Calculated properties

Q: What does r2SCAN+rVV10 give for amorphous Ge30Te55Se15 (remark: a learned potential made the glass)?
A: The mass density ρm is 5.177 g/cm³, the Young's modulus (Y) is 19.8 GPa, the mean coordination is 2.66, the average nearest-neighbor bond length is 2.611 Å and the ΔE_form is 0.00217 eV/atom.

Q: What does r2SCAN+rVV10 give for silicon barium aluminum oxide glass (Si0.53Ba0.35Al0.12O1.59) (remark: a learned potential made the glass)?
A: The mass density ρm is 3.756 g/cm³, the Young's modulus (Y) is 58.1 GPa, the avg. CN of cations is 5.26, the average nearest-neighbor bond length is 2.242 Å and the ΔE_form is -3.18 eV/atom.

Q: What does DFT-r2SCAN give for Co-B-Si glass (15 at.% B and 5 at.% Si, balance Co) (remark: a learned potential made the glass)?
A: The mass density ρm is 8.283 g/cm³, the mean coordination is 12.2, the average nearest-neighbor bond length is 2.421 Å and the ΔE_form is 0.0135 eV/atom.

Task: estimate the r2SCAN+rVV10 result for S-Ge glass (45 at.% Ge, balance S) (remark: a learned potential made the glass).
Answer: mass density ρm 3.409 g/cm³, Young's modulus (Y) 29.6 GPa, mean coordination 2.86, average nearest-neighbor bond length 2.324 Å and ΔE_form -0.202 eV/atom

Q: What does r2SCAN+rVV10 give for aluminum titanium germanium oxide glass (Al0.54Ti0.33Ge0.13O1.73) (remark: a learned potential made the glass)?
A: The mass density ρm is 3.624 g/cm³, the Young's modulus (Y) is 129 GPa, the avg. CN of cations is 4.89, the average nearest-neighbor bond length is 1.855 Å and the ΔE_form is -3.02 eV/atom.

Task: estimate the r2SCAN+rVV10 result for IGTO glass (In:Ga:Sn = 51:31:18) (remark: a learned potential made the glass).
Answer: mass density ρm 6.372 g/cm³, Young's modulus (Y) 113 GPa, avg. CN of cations 5.36, average nearest-neighbor bond length 2.068 Å and ΔE_form -1.84 eV/atom

Q: What does r2SCAN+rVV10 give for Te-Ge glass (28 at.% Ge, balance Te) (remark: a learned potential made the glass)?
A: The mass density ρm is 5.438 g/cm³, the Young's modulus (Y) is 20.8 GPa, the mean coordination is 2.65 and the ΔE_form is 0.0659 eV/atom.

Task: estimate the DFT-r2SCAN result for amorphous Mo40W34Zr26 (remark: a learned potential made the glass).
Answer: mass density ρm 11.50 g/cm³, mean coordination 12.8, average nearest-neighbor bond length 2.970 Å and ΔE_form 0.270 eV/atom

Q: What does r2SCAN+rVV10 give for aluminum zirconium hafnium oxide glass (Al0.4Zr0.38Hf0.22O1.8) (remark: a learned potential made the glass)?
A: The mass density ρm is 5.664 g/cm³, the Young's modulus (Y) is 148 GPa, the avg. CN of cations is 5.75, the average nearest-neighbor bond length is 2.022 Å and the ΔE_form is -3.51 eV/atom.

Task: estimate the DFT-r2SCAN result for Fe-B-Si glass (16 at.% B and 11 at.% Si, balance Fe) (remark: a learned potential made the glass).
Answer: mass density ρm 7.005 g/cm³, mean coordination 12.1, average nearest-neighbor bond length 2.484 Å and ΔE_form -0.0242 eV/atom

Q: What does DFT-r2SCAN give for Zr-P glass (23 at.% P, balance Zr) (remark: a learned potential made the glass)?
A: The mass density ρm is 6.235 g/cm³, the mean coordination is 11.9, the average nearest-neighbor bond length is 3.087 Å and the ΔE_form is -0.659 eV/atom.

Task: estimate the r2SCAN+rVV10 result for hafnium aluminum zirconium titanium oxide glass (Hf0.45Al0.26Zr0.22Ti0.07O1.87) (remark: a learned potential made the glass).
Answer: mass density ρm 6.938 g/cm³, Young's modulus (Y) 141 GPa, avg. CN of cations 6.02, average nearest-neighbor bond length 2.049 Å and ΔE_form -3.56 eV/atom